Computed values

homogeneous gas-phase silylation step WOF4 + Si2Cl6 → WO(SiCl3)F3 + SiCl3F
functional: ωB97X-D3(BJ)
r_W–Si (new bond in product 1): 2.56 angstrom
W-Si Mayer BO (bond formed, product 1): 0.85
Hirshfeld stockholder charge on the first product's tungsten atom: 0.81 e
new Si–F bond length in the second product: 1.58 angstrom
Mayer bond index for the Si-F bond formed in the second product: 1.18
Hirshfeld charge on Si in the second product: 0.42 e